First-principles data

PdPt3Ge2Si2 (Pm); GGA-PBE (remark: doubtful: it includes the strain energy of another functional's geometry); enthalpy of mixing ΔH_mix from the Pm end members Pt2GeSi and Pd2GeSi: -1.634 meV atom⁻¹